| formula | case | functional | remark | thermochemical threshold energy at 0 K [eV] |
|---|---|---|---|---|
| gas-phase dissociative electron attachment e⁻ + Hf(NMe2)2(OH)2 → Hf(NMe2)(OH)2⁻ + NMe2 | - | B2GP-PLYP-D3(BJ)//ωB97X-D3(BJ) | not checked against measurements | 3.66 |
| gas-phase dissociative ionization e⁻ + MgMe2 → MgMe⁺ + CH3 + 2 e⁻ | - | CCSD(T)//ωB97X-D3(BJ) | not checked against measurements | 9.33 |
| the gas-phase dissociative ionization e⁻ + Zn(allyl)Me → ZnMe + allyl⁺ + 2 e⁻ | - | B2GP-PLYP-D3(BJ)//ωB97X-D3(BJ) | not checked against measurements | 10.41 |
| gas-phase I⁺ formation via e⁻ + SI → S + I⁺ + 2e⁻ | - | r2SCAN-D4//ωB97X-D3(BJ) | not checked against measurements | 12.75 |
| gas-phase dissociative ionization e⁻ + GeCl3(OSiMe3) → GeCl2(OSiMe3)⁺ + Cl + 2 e⁻ | - | ωB97M-V//ωB97X-D3(BJ) | not checked against measurements | 11.65 |
| gas-phase ion-pair formation e⁻ + IrCp(OH2) → Ir(OH2)⁺ + Cp⁻ + e⁻ | - | ωB97M-V//ωB97X-D3(BJ) | not checked against measurements; includes a large, rough spin-orbit shift; a ground state's spin is unsure | 8.74 |
| ionizing electron–HfCl3(NC4H8) collision in the gas phase that yields the HfCl3 cation, a neutral NC4H8 fragment and 2 free electrons | ligand: pyrrolidino | ωB97M-V//ωB97X-D3(BJ) | not checked against measurements | 11.97 |
| gas-phase electron-impact dissociative ionization CH2FCH2 + e⁻ → CH2⁺ + CH2F + 2e⁻ | parent molecule: 2-fluoroethyl radical | ωB97M-V//ωB97X-D3(BJ) | not checked against measurements | 14.58 |
| the gas-phase dissociative ionization e⁻ + AsH2(NEt2) → AsH2 + NEt2⁺ (rearranged) + 2 e⁻ | - | ωB97M-V//ωB97X-D3(BJ) | not checked against measurements | 7.27 |
| gas-phase negative ion formation via e⁻ + RuF(NH2) → Ru(NH2) + F⁻ | - | B2GP-PLYP-D3(BJ)//ωB97X-D3(BJ) | not checked against measurements | 1.64 |
| gas-phase dissociative ionization e⁻ + GaMe(SMe) → Ga(SMe) + CH3⁺ + 2 e⁻ | - | CCSD(T)//ωB97X-D3(BJ) | not checked against measurements | 10.97 |
| gas-phase electron-impact dissociative ionization MoO(OH)2 + e⁻ → OH⁺ + MoO(OH) + 2e⁻ | - | PBE0-D3(BJ)//ωB97X-D3(BJ) | not checked against measurements; a ground state's spin is unsure | 17.23 |
| the gas-phase dissociative electron attachment e⁻ + EtOH → CH2OH⁻ + CH3 | parent molecule: ethanol | r2SCAN-D4//ωB97X-D3(BJ) | not checked against measurements | 3.75 |
| gas-phase negative ion formation via e⁻ + NiHI → NiH + I⁻ | - | CCSD(T)//ωB97X-D3(BJ) | not checked against measurements | -0.80 |
| gas-phase dissociative electron attachment e⁻ + TeMe(NCO) → Te(NCO)⁻ + CH3 | - | B2GP-PLYP-D3(BJ)//ωB97X-D3(BJ) | not checked against measurements | -0.25 |
| O⁻ formation from gaseous WO2Cl2 by electron-induced ion-pair dissociation, leaving WOCl2⁺ | - | CCSD(T)//ωB97X-D3(BJ) | not checked against measurements; some of this molecule's thresholds have a large triples correction | 14.40 |